## substitutional nitrogen at the O site in the 180° polarization domain wall lying on (010) in Pca2_1 HfO$_2$, with the tetragonal pattern reversed and the polar layers in register, which is locally Pbca, at +1% biaxial strain across the polar axis, charge -1, defect at (0.25, 0.25, 0.25) of the non-polar parent's cell, 4-fold O site, one defect per 53 Å² of wall, wall moving with oxygen crossing the cation plane
PBEsol on r2SCAN+rVV10 geometries results
remark: not checked against measurements; uncorrected for its images' field, which can attract the wall
activation energy for the domain wall to step through the defect (easier direction): 0.863 eV
energy barrier for the domain wall to step through the defect in the harder direction: 0.871 eV
overall energy barrier for the domain wall to pass the defect, easier direction: 0.925 eV
overall energy barrier for the domain wall to pass the defect, harder direction: 0.936 eV

## Nb-on-Ta substitutional defect at the 180° ferroelectric domain wall parallel to (11-20) in R3c LiTaO$_3$, Y-type domain wall, defect charge 0, position (0.5, 0.5, 0.5) referred to the paraelectric parent's rhombohedral cell, one defect per 81 Å² in the wall plane
r2SCAN+rVV10 results
remark: not checked against measurements
activation energy for the domain wall to step through the defect (easier direction): 0.151 eV
energy barrier for the domain wall to step through the defect in the harder direction: 0.151 eV
overall energy barrier for the domain wall to pass the defect, easier direction: 0.183 eV
overall energy barrier for the domain wall to pass the defect, harder direction: 0.183 eV
ΔE‡ for motion of the undefected domain wall, same area of wall: 0.130 eV

## La in place of Al at the 180° domain wall on (10-10) in wurtzite AlN, the zigzag inversion boundary IDB*, charge 0, one defect per 93 Å² of wall, wall moving held flat
r2SCAN on r2SCAN+rVV10 geometries results
remark: not checked against measurements
activation energy for the domain wall to step through the defect (easier direction): 3.485 eV
energy barrier for the domain wall to step through the defect in the harder direction: 3.522 eV
overall energy barrier for the domain wall to pass the defect, easier direction: 3.618 eV
overall energy barrier for the domain wall to pass the defect, harder direction: 3.674 eV
ΔE‡ for motion of the undefected domain wall, same area of wall: 3.110 eV

## As in place of N at the 180° domain wall on (11-20) in wurtzite AlN, the armchair inversion boundary, charge 0, one defect per 107 Å² of wall, wall moving held flat
LDA on r2SCAN+rVV10 geometries results
remark: not checked against measurements
activation energy for the domain wall to step through the defect (easier direction): 1.688 eV
energy barrier for the domain wall to step through the defect in the harder direction: 1.688 eV
overall energy barrier for the domain wall to pass the defect, easier direction: 2.119 eV
overall energy barrier for the domain wall to pass the defect, harder direction: 2.119 eV
ΔE‡ for motion of the undefected domain wall, same area of wall: 1.946 eV

## W-on-Nb substitutional defect at the 180° ferroelectric domain wall parallel to (11-20) in R3c LiNbO$_3$, Y-type domain wall, defect charge +1, position (0.5, 0.5, 0.5) referred to the paraelectric parent's rhombohedral cell, one defect per 82 Å² in the wall plane
PBEsol on r2SCAN+rVV10 geometries results
remark: not checked against measurements; uncorrected for its images' field, which can attract the wall
activation energy for the domain wall to step through the defect (easier direction): 0.156 eV
energy barrier for the domain wall to step through the defect in the harder direction: 0.157 eV
overall energy barrier for the domain wall to pass the defect, easier direction: 0.227 eV
overall energy barrier for the domain wall to pass the defect, harder direction: 0.229 eV

## (Y_Hf, V_O) defect pair at the 180° domain wall parallel to (010) in the polar orthorhombic Pca2₁ phase of HfO$_2$, with the tetragonal pattern reversed and the polar layers in register, which is locally Pbca, charge +1, defect at (0, 0, 0) and (0.25, -0.25, 0.25) of the non-polar parent's cell, 3-fold O site, one defect per 53 Å² of wall, wall moving with oxygen staying in its cation tetrahedron
HSE06 on r2SCAN+rVV10 geometries results
remark: not checked against measurements; a lower path may be missing; uncorrected for its images' field, which can attract the wall
activation energy for the domain wall to step through the defect (easier direction): 0.461 eV
energy barrier for the domain wall to step through the defect in the harder direction: 0.510 eV
overall energy barrier for the domain wall to pass the defect, easier direction: 1.992 eV
overall energy barrier for the domain wall to pass the defect, harder direction: 2.227 eV

## a vacancy of Ba paired with a vacancy of O at the 180° domain wall on (100) in tetragonal BaTiO3, with a and b clamped to SrTiO3, charge 0, defect at (0, 0, 0) and (-0.5, -0.5, 0) of the non-polar parent's cell, one defect per 65 Å² of wall, wall moving held flat
r2SCAN+rVV10 results
remark: not checked against measurements; the defect partly reverses its neighbours
activation energy for the domain wall to step through the defect (easier direction): 0.174 eV
energy barrier for the domain wall to step through the defect in the harder direction: 0.186 eV
overall energy barrier for the domain wall to pass the defect, easier direction: 0.347 eV
overall energy barrier for the domain wall to pass the defect, harder direction: 0.387 eV

## B substituting for Al at the 180° domain wall on (21-30) in wurtzite AlN, kinked IDB*, kink spacing 2½ cells, migrating by kink motion, charge state 0, one defect per 82 Å² of wall
PBEsol on r2SCAN+rVV10 geometries results
remark: not checked against measurements
activation energy for the domain wall to step through the defect (easier direction): 0.728 eV
energy barrier for the domain wall to step through the defect in the harder direction: 0.732 eV
overall energy barrier for the domain wall to pass the defect, easier direction: 1.139 eV
overall energy barrier for the domain wall to pass the defect, harder direction: 1.139 eV
ΔE‡ for motion of the undefected domain wall, same area of wall: 0.940 eV

## proton sitting on O at the 180° domain wall parallel to (100) in the polar orthorhombic Pca2₁ phase of HfO$_2$, defect of charge +1 at the 3-coordinated O site (0.25, 0.75, 0.25) in paraelectric parent coordinates, one per 51 Å² of wall, tetragonal pattern unreversed, polar layers unshifted, oxygen staying within its cation tetrahedron as the wall advances
LDA on r2SCAN+rVV10 geometries results
remark: not checked against measurements; the fixed cell favours places midway through a step; depends on the cell's width; a lower path may be missing; uncorrected for its images' field, which can attract the wall
activation energy for the domain wall to step through the defect (easier direction): 0.558 eV
energy barrier for the domain wall to step through the defect in the harder direction: 0.563 eV
overall energy barrier for the domain wall to pass the defect, easier direction: 0.577 eV
overall energy barrier for the domain wall to pass the defect, harder direction: 0.597 eV

## iron–oxygen vacancy pair (Fe on the Ti site) located at the 180° (100) domain boundary in tetragonal PbTiO$_3$, biaxially clamped to SrTiO$_3$ along a and b, one defect of charge +1 per 65 Å² of wall, on sites (0.5, 0.5, 0.5) and (0, 0.5, 0.5) of the nonpolar prototype cell, wall translated as a flat plane
r2SCAN on r2SCAN+rVV10 geometries results
remark: not checked against measurements; uncorrected for its images' field, which can attract the wall
activation energy for the domain wall to step through the defect (easier direction): 0.094 eV
energy barrier for the domain wall to step through the defect in the harder direction: 0.354 eV
overall energy barrier for the domain wall to pass the defect, easier direction: 0.675 eV
overall energy barrier for the domain wall to pass the defect, harder direction: 0.676 eV

## Ga vacancy at the 180° domain wall on (10-10) in wurtzite GaN, zigzag inversion domain boundary (IDB*), charge state q = -3, one defect per 99 Å² of wall, planar wall motion
PBEsol on r2SCAN+rVV10 geometries results
remark: not checked against measurements; uncorrected for its images' field, which can attract the wall
activation energy for the domain wall to step through the defect (easier direction): 1.986 eV
energy barrier for the domain wall to step through the defect in the harder direction: 2.909 eV
overall energy barrier for the domain wall to pass the defect, easier direction: 3.969 eV
overall energy barrier for the domain wall to pass the defect, harder direction: 4.018 eV

## H substituting for O at the 180° domain wall on (21-30) in wurtzite ZnO, kinked IDB*, kink spacing 2½ cells, migrating by kink motion, charge state +1, one defect per 89 Å² of wall
HSE06 on r2SCAN+rVV10 geometries results
remark: not checked against measurements; uncorrected for its images' field, which can attract the wall
activation energy for the domain wall to step through the defect (easier direction): 0.305 eV
energy barrier for the domain wall to step through the defect in the harder direction: 0.305 eV
overall energy barrier for the domain wall to pass the defect, easier direction: 0.716 eV
overall energy barrier for the domain wall to pass the defect, harder direction: 0.742 eV

## Hf substituting for Al at the 180° domain wall on (21-30) in wurtzite AlN, charge state +1, one defect per 83 Å² of an IDB* kinked every 2½ cells, wall step displacing the kinks, +4% biaxial strain perpendicular to the polarization
r2SCAN+rVV10 results
remark: not checked against measurements; uncorrected for its images' field, which can attract the wall
activation energy for the domain wall to step through the defect (easier direction): 0.443 eV
energy barrier for the domain wall to step through the defect in the harder direction: 0.447 eV
overall energy barrier for the domain wall to pass the defect, easier direction: 0.806 eV
overall energy barrier for the domain wall to pass the defect, harder direction: 0.814 eV

## (Sr_Hf, V_O) defect pair at the 180° domain wall parallel to (010) in the polar orthorhombic Pca2₁ phase of HfO$_2$, tetragonal mode preserved across the wall, polar layers in registry, charge state 0, defect pair at (0, 0, 0) and (0.25, -0.25, 0.25) in the nonpolar parent cell, 3-fold coordinated O site, one pair per 53 Å² of wall, wall motion with O remaining inside its cation tetrahedron
PBEsol on r2SCAN+rVV10 geometries results
remark: not checked against measurements; the defect partly reverses its neighbours; the defect changes its form as the wall passes; a layer can be half reversed, so the wall's places are only nominal; an upper bound
activation energy for the domain wall to step through the defect (easier direction): 0.059 eV
energy barrier for the domain wall to step through the defect in the harder direction: 1.652 eV
overall energy barrier for the domain wall to pass the defect, easier direction: 0.849 eV
overall energy barrier for the domain wall to pass the defect, harder direction: 1.769 eV

## substitutional nitrogen at the O site in the 180° polarization domain wall lying on (100) in Pca2_1 Hf$_{0.5}$Zr$_{0.5}$O$_2$, with the tetragonal pattern reversed and the polar layers in register, cations ordered in planes that alternate along c, charge -1, defect at (0.25, 0.25, 0.25) of the non-polar parent's cell, 4-fold O site, one defect per 51 Å² of wall, wall moving with oxygen crossing the cation plane
r2SCAN on r2SCAN+rVV10 geometries results
remark: not checked against measurements; a lower state, in which the wall leaves or distant rows reverse, isn't counted; uncorrected for its images' field, which can attract the wall
activation energy for the domain wall to step through the defect (easier direction): 0.024 eV
energy barrier for the domain wall to step through the defect in the harder direction: 0.164 eV

## Ta substituting for Al at the 180° domain wall on (10-10) in wurtzite AlN, zigzag inversion domain boundary (IDB*), charge state q = +2, one defect per 93 Å² of wall, planar wall motion
PBEsol on r2SCAN+rVV10 geometries results
remark: not checked against measurements; uncorrected for its images' field, which can attract the wall
activation energy for the domain wall to step through the defect (easier direction): 2.396 eV
energy barrier for the domain wall to step through the defect in the harder direction: 2.567 eV
overall energy barrier for the domain wall to pass the defect, easier direction: 2.985 eV
overall energy barrier for the domain wall to pass the defect, harder direction: 3.075 eV

## substitutional zirconium at the Hf site in the 180° polarization domain wall lying on (010) in Pca2_1 Hf$_{0.5}$Zr$_{0.5}$O$_2$, wall: locally Pbca with tetragonal pattern reversed and polar layers in register, cation order: alternating planes along c, charge: 0, defect position: (0, 0, 0) in nonpolar parent cell, wall area per defect: 53 Å², wall motion: O crosses cation plane
r2SCAN on r2SCAN+rVV10 geometries results
remark: not checked against measurements
activation energy for the domain wall to step through the defect (easier direction): 0.775 eV
energy barrier for the domain wall to step through the defect in the harder direction: 0.781 eV
overall energy barrier for the domain wall to pass the defect, easier direction: 0.780 eV
overall energy barrier for the domain wall to pass the defect, harder direction: 0.782 eV
ΔE‡ for motion of the undefected domain wall, same area of wall: 0.774 eV

## Y in place of Al at the 180° domain wall on (21-30) in wurtzite AlN, an IDB* with a kink every 2½ cells, whose step moves those kinks, charge 0, one defect per 123 Å² of wall
HSE06 on r2SCAN+rVV10 geometries results
remark: not checked against measurements
activation energy for the domain wall to step through the defect (easier direction): 1.171 eV
energy barrier for the domain wall to step through the defect in the harder direction: 1.199 eV
overall energy barrier for the domain wall to pass the defect, easier direction: 1.601 eV
overall energy barrier for the domain wall to pass the defect, harder direction: 1.668 eV
ΔE‡ for motion of the undefected domain wall, same area of wall: 1.497 eV

## vacancy on the O sublattice at the 180° ferroelectric domain wall on (010) in polar orthorhombic (Pca2₁) HfO$_2$, with the tetragonal pattern reversed and the polar layers in register, which is locally Pbca, charge +2, defect at (0.25, 0.25, 0.25) of the non-polar parent's cell, 4-fold O site, one defect per 53 Å² of wall, wall moving with oxygen staying in its cation tetrahedron
r2SCAN+rVV10 results
remark: not checked against measurements; a lower path may be missing; a lower form on the path isn't counted; a well on the path isn't counted; uncorrected for its images' field, which can attract the wall
activation energy for the domain wall to step through the defect (easier direction): 1.424 eV
energy barrier for the domain wall to step through the defect in the harder direction: 1.450 eV

## Ce in place of Hf at the 180° domain wall on (010) in polar orthorhombic (Pca21) HfO2, with the tetragonal pattern kept and the polar layers in register, charge 0, defect at (0, 0, 0) of the non-polar parent's cell, one defect per 53 Å² of wall, wall moving with oxygen staying in its cation tetrahedron
LDA on r2SCAN+rVV10 geometries results
remark: not checked against measurements; no true barrier, as the top lies below an end in this method
activation energy for the domain wall to step through the defect (easier direction): -0.015 eV
energy barrier for the domain wall to step through the defect in the harder direction: 0.310 eV

## C substituting for N at the 180° domain wall on (11-20) in wurtzite AlN, armchair inversion domain boundary, defect charge state -1, one defect per 107 Å² of wall area, wall kept planar as it moves
PBEsol on r2SCAN+rVV10 geometries results
remark: not checked against measurements; uncorrected for its images' field, which can attract the wall
activation energy for the domain wall to step through the defect (easier direction): 1.720 eV
energy barrier for the domain wall to step through the defect in the harder direction: 1.720 eV
overall energy barrier for the domain wall to pass the defect, easier direction: 1.920 eV
overall energy barrier for the domain wall to pass the defect, harder direction: 1.921 eV

## Yb substituting for Al at the 180° domain wall on (10-10) in wurtzite AlN, zigzag inversion domain boundary (IDB*), charge state q = 0, one defect per 185 Å² of wall, planar wall motion
PBEsol on r2SCAN+rVV10 geometries results
remark: not checked against measurements
activation energy for the domain wall to step through the defect (easier direction): 5.522 eV
energy barrier for the domain wall to step through the defect in the harder direction: 5.662 eV
overall energy barrier for the domain wall to pass the defect, easier direction: 5.665 eV
overall energy barrier for the domain wall to pass the defect, harder direction: 5.665 eV
ΔE‡ for motion of the undefected domain wall, same area of wall: 5.594 eV

## Ta in place of Ti at the 180° domain wall on (100) in tetragonal BaTiO3, with a and b clamped to SrTiO3, charge +1, defect at (0.5, 0.5, 0.5) of the non-polar parent's cell, one defect per 65 Å² of wall, wall moving held flat
r2SCAN on r2SCAN+rVV10 geometries results
remark: not checked against measurements; uncorrected for its images' field, which can attract the wall
activation energy for the domain wall to step through the defect (easier direction): 0.211 eV
energy barrier for the domain wall to step through the defect in the harder direction: 0.211 eV
overall energy barrier for the domain wall to pass the defect, easier direction: 0.318 eV
overall energy barrier for the domain wall to pass the defect, harder direction: 0.318 eV

## Gd substituting for Ga at the 180° domain wall on (10-10) in wurtzite GaN, zigzag inversion domain boundary (IDB*), charge state q = 0, one defect per 99 Å² of wall, planar wall motion
LDA on r2SCAN+rVV10 geometries results
remark: not checked against measurements
activation energy for the domain wall to step through the defect (easier direction): 3.356 eV
energy barrier for the domain wall to step through the defect in the harder direction: 3.589 eV
overall energy barrier for the domain wall to pass the defect, easier direction: 3.598 eV
overall energy barrier for the domain wall to pass the defect, harder direction: 3.620 eV
ΔE‡ for motion of the undefected domain wall, same area of wall: 3.459 eV